According to DFT-r2SCAN, Si₃Ge₂Sn [I-4m2, No. 119] (-1.2% uniaxial strain along [001]) has an average lateral strain of 0.337 %. According to DFT-r2SCAN, Al₂Ni₃Ta [P4/mmm, No. 123] has a mass per unit volume of 9.115 g/cm^3, a mean distance to the closest neighbouring atom of 2.490 Å, a lattice constant a of 2.841 Å, a unit cell dimension c of 9.278 Å and an average distance from the Ni site to its first coordination shell of 2.659 Å. According to DFT-r2SCAN, TiIn₂F₆ [C2/m, No. 12] (+4.5% shear strain between [001] and [010]) (remark: doubtful: it relaxed to a cell whose proportions differ from the given one's by over 8%) has a strain energy per atom of 0.392 meV atom⁻¹ and a tangential stress of 0.161 GPa. According to DFT-PBEsol, Al₂CuZnPd₄ [Cmmm, No. 65] has a lattice constant a of 5.661 Å, a unit-cell parameter b of 6.811 Å, a unit cell dimension c of 5.652 Å, a mass per unit volume of 9.273 g/cm^3 and a mean distance to the closest neighbouring atom of 2.626 Å. At the WC level, CuHf₄C₂S [P-6m2, No. 187] shows an electronic DOS in a window of about ±0.2 eV centered on the Fermi energy of 0.588 states/eV per atom. At the TPSS level, ZnCaGe [P4/nmm, No. 129] shows an electronic DOS in a window of about ±0.2 eV centered on the Fermi energy of 0.176 states/eV per atom. At the DFT-HSE06 level, ZrRb₂Cl₂Br₄ [C2/m, No. 12] shows a theoretical E_gap of 4.05 eV. According to PBEsol+SOC, L21 AlCu₂Ti has an E_f of -0.32 eV per atom. At the DFT-r2SCAN level, PbCuF₆ [R-3, No. 148] shows a wavenumber of the lowest-lying optical phonon at the Brillouin zone centre (negative if imaginary) of -1096 cm-1. According to PBEsol+SOC, MoReSSe₃ [P3m1, No. 156] has an electronic DOS in a window of about ±0.2 eV centered on the Fermi energy of 0.568 states/eV per atom. At the DFT (LDA) level, Zr2CuAl2 [P4/mbm] (on the lattice of Zr2AuAl2) shows an electronic DOS in a window of about ±0.2 eV centered on the Fermi energy of 0.495 states/eV per atom. According to rev-vdW-DF2, ZrSSe [P3m1, No. 156] (+1% biaxial strain in the (0001) plane) has an average volume per atom of 24.3 Å^3/atom.